gas-phase dissociation Te(tBu)Cl⁺ → TeCl + tBu⁺; ωB97M-V//ωB97X-D3(BJ) (remark: not checked against measurements); E_diss at 0 K 0.68 eV
SrHfO3 (perovskite, 8 f.u.) with Nd-for-Sr substitution (×2) and Sr vacancy (×1), lowest-energy ordering sampled, stress-free Pm structure; r²SCAN+rVV10 (remark: not checked against measurements; 4f levels left out); computed band-gap energy 4.8 eV